Formula; Symmetry; Case; Theory; Result
Ag11CuSn4; Pm; (001) in-plane biaxial strain of -3%; GGA-PBE; "E_strained − E_unstrained 10.31 meV atom⁻¹; avg. in-plane stress (+ = tension) -2.369 GPa"
InSbTe3; -; two-dimensional (2D) nanosheet, biaxial in-plane strain ε = +1.6%; MACE-MPA-0 (machine-learned potential); "E_strained − E_unstrained 3.231 meV atom⁻¹; average in-plane stress (tensile positive) 0.971 N/m"
CoAl; C2/m; -1% biaxial strain in the (010) plane; PET-OMat-S (machine-learned potential); "E_strained − E_unstrained 2.008 meV atom⁻¹; avg. in-plane stress (+ = tension) -2.659 GPa"
ZrSi2O6; C222; (001) in-plane biaxial strain of +3.6%, no out-of-plane cell relaxation; r2SCAN meta-GGA; "E_strained − E_unstrained 29.19 meV atom⁻¹; avg. in-plane stress (+ = tension) 7.638 GPa"
ordered In0.5Ga0.5P; P3m1; +2% strain applied along the [0001] axis; GFN1-xTB (tight binding); "E_strained − E_unstrained 3.768 meV atom⁻¹; uniaxial normal stress (compression negative) 2.497 GPa"
Pt2GeSi; Pmn21; +1% biaxial strain in the (010) plane; SevenNet-l3i5 (machine-learned potential); "E_strained − E_unstrained 1.081 meV atom⁻¹; avg. in-plane stress (+ = tension) 1.145 GPa"
ordered Ni3Ge0.5Si0.5; P4/mmm; (001) in-plane biaxial strain of -2%; PET-OMAD-S (machine-learned potential); "E_strained − E_unstrained 9.345 meV atom⁻¹; avg. in-plane stress (+ = tension) -7.341 GPa"
rock-salt PbSe; Fm-3m; -2% biaxial strain in the (111) plane; GFN1-xTB (tight binding); "E_strained − E_unstrained 5.381 meV atom⁻¹; avg. in-plane stress (+ = tension) -1.647 GPa"